Formula, Space group, Case, Functional, Remark, ⟨d(S–Ga)⟩ over 3 Ga neighbors of the defect S [Å], net spin magnetic moment [μB]
wurtzite GaN, P63mc, "S on N's site next to a vacancy of Ga, charge +1, C3v symmetry", r2SCAN, the ground state's spin is unsure, 2.293, 3